Calculated properties

Pt2S4Te2V [No. 12], two-dimensional (2D) nanosheet, 1L by DFT (r2SCAN) (remark: doubtful) → net spin moment 0.14 μB/atom
Fe2NiSe4 [No. 12] by hybrid DFT (HSE06) (remark: doubtful) → net spin moment 0.70 μB/atom
Fe3Ga2 [No. 166], (10-11) slab, thickness t = 13.5 Å by DFT-PBEsol → net spin moment 1.27 μB/atom
dicobalt germanide [No. 129], (0 0 1) slab, thickness t = 17.5 Å by r²SCAN+rVV10 → net spin moment 0.85 μB/atom
FrTe2V [No. 15] by v2-sregTM → net spin moment 0.50 μB/atom
MnAgCuAl [F-43m] by AM05 → net spin moment 0.91 μB/atom
BiO6Pb2Ru [No. 14], (0 0 1) slab, thickness t = 8.3 Å by r²SCAN+rVV10 (remark: not the ground state) → net spin moment 0.30 μB/atom
Co2Fe2Ge [No. 166], (0001) slab, thickness t = 4.1 Å by DFT (r2SCAN) → net spin moment 1.81 μB/atom
CoPd3Si4Zr2 [No. 21] by TPSS → net spin moment 0.11 μB/atom
Co4Mn2Pt3 [No. 12] by DFT-PBEsol → net spin moment 1.48 μB/atom
full-Heusler AlMn2Ti by TM (remark: doubtful) → net spin moment 0.74 μB/atom
MnFe2Co8Ni [Cmm2], (010) surface, 5.2 Å film by DFT (r2SCAN) → net spin moment 2.11 μB/atom
Mn2PuSi2 [No. 139] by PBEsol+SOC → net spin moment 1.54 μB/atom
MnRh6W [No. 123] by DFT (r2SCAN) → net spin moment 0.47 μB/atom
Hf2Zr2VN5 [C2/m] by hybrid DFT (HSE06) → net spin moment 0.16 μB/atom
Fe3GeSn, slab cut parallel to the (10-11) plane, ca. 8 Å thick, in the ordered crystal's own setting, outermost Fe sites occupied by Co by hybrid DFT (HSE06) → net spin moment 1.51 μB/atom
SrPbZnReO6 [I-4] by hybrid DFT (HSE06) → net spin moment 0.10 μB/atom
CrIr3 [No. 194] by DFT-PBEsol → net spin moment 0.10 μB/atom
Cu4MnSe4 [No. 121], (0 0 1) slab, thickness t = 5.6 Å by DFT (r2SCAN) → net spin moment 0.33 μB/atom
AlFeIrNb [No. 216] by hybrid DFT (HSE06) (remark: doubtful: the run may have ended in a false, metastable or unconverged electronic or spin state) → net spin moment 0.67 μB/atom
copper(III) fluoride [No. 12], two-dimensional (2D) nanosheet, 2-layer slab by HISS → net spin moment 0.50 μB/atom
Cr4N [Fdd2], (010) surface, 4.6 Å film by DFT (LDA) (remark: doubtful) → net spin moment 0.21 μB/atom
Co4Ag4Cu3Ru [Cm] by DFT (r2SCAN) → net spin moment 0.77 μB/atom
Pd3Ni2 [C2/c], (001) surface, 8.6 Å film by DFT (r2SCAN) → net spin moment 0.59 μB/atom
HfN5VZr3 [No. 107] by hybrid DFT (HSE06) (remark: not the ground state) → net spin moment 0.25 μB/atom
Al3MnRh2 [No. 123], (1 0 1) slab, thickness t = 11.2 Å by DFT-PBEsol → net spin moment 0.35 μB/atom
Fe4GaZn [No. 12], (1 1 0) slab, thickness t = 3.5 Å by DFT (LDA) → net spin moment 1.76 μB/atom
GeMn4S8 [No. 216], (0 0 1) slab, thickness t = 13.9 Å by DFT (r2SCAN) → net spin moment 1.20 μB/atom
Co4GaMn3 [No. 139] by hybrid DFT (HSE06) → net spin moment 2.04 μB/atom
MnPd3PtZn3 [Pmmm] by DFT (LDA) → net spin moment 0.56 μB/atom
Co2FeNi [No. 99] by HISS → net spin moment 1.85 μB/atom
MnSbTi [No. 194], (11-20) slab, thickness t = 6.7 Å by DFT-PBEsol (remark: doubtful) → net spin moment 0.81 μB/atom